Computed values

Calculations on HfO2 (110) (Fm-3m) with a ZnRh2O4 (110) (Fd-3m) overlayer with r²SCAN+rVV10 yield an ideal work of separation of 2.85 J/m², a shortest interatomic distance across the interface of 1.94 Å and an interface dipole barrier of 1.40 eV.
With r²SCAN+rVV10, we obtain for CdCl2 (0001) (R-3m) with a TiW (111) (Fd-3m) [bcc (111)] overlayer (remark: this method failed a lab check: work of separation) an ideal work of separation of 1.55 J/m².
With r²SCAN+rVV10, we obtain for Fm-3m Ag(111) on F-43m ZnS(111)B, fit 2 (remark: this method failed a lab check: work of separation) an ideal work of separation of 0.919 J/m².
With r²SCAN+rVV10, we obtain for Fd-3m MgCu2(100) on Fm-3m NaCl(100) (remark: this method failed a lab check: work of separation) an ideal work of separation of 0.355 J/m².
With r²SCAN+rVV10, we obtain for MgO (100) (Fm-3m) with a LuRh2 (110) (Fd-3m) overlayer (remark: this method failed a lab check: work of separation) an ideal work of separation of 1.33 J/m².
With r²SCAN+rVV10, we obtain for CdSe (10-10) (P63mc) with a BaMoO4 (101) (I41/a) overlayer an ideal work of separation of 0.467 J/m², a shortest interatomic distance across the interface of 2.28 Å and an interface dipole barrier of -1.56 eV.
Calculations on ZnSe (110) (F-43m) with a BaTiO3 (110) (P4mm) overlayer with r²SCAN+rVV10 yield an ideal work of separation of 1.05 J/m², a shortest interatomic distance across the interface of 2.01 Å and an interface dipole barrier of -1.88 eV.
Calculations on F-43m ZnS(110) on Fd-3m La2Zr2O7(110) with r²SCAN+rVV10 yield an ideal work of separation of 0.769 J/m², a shortest interatomic distance across the interface of 1.97 Å and an interface dipole barrier of 1.63 eV.